DFT results

formula	symmetry	system	functional	remark	result
ZrPd5Ag2	I4/mmm	neutral Pd-on-Ag antisite, 32-atom cell	HSE	-	density of states N(E) averaged over approximately E_F ± 0.4 eV 0.239 states/eV per atom
InGa3N4	I-42m	neutral F interstitial, 32-atom cell, from the pure elements	BLYP	doubtful: it includes the strain energy of another functional's geometry	formation energy E_f 1.61 eV
Pb3S2Br2	-	film with its surfaces parallel to the (001) planes, about 8 Å thick (on the ordered crystal's own axes), with Cl for the outermost Br	GGA-PBEsol	-	nearest-neighbor distance averaged over all atoms 2.758 Å; thickness d from the bottommost to the topmost atom 5.090 Å; shortest interatomic distance between a substituted site and the remainder of the film 2.860 Å
ZrPS	P4/nmm, #129	-	r²SCAN	-	a 3.609 Å; c 7.842 Å; calculated density 5.014 g/cm3; nearest-neighbor distance averaged over all atoms 2.656 Å; closest atom–atom distance 2.552 Å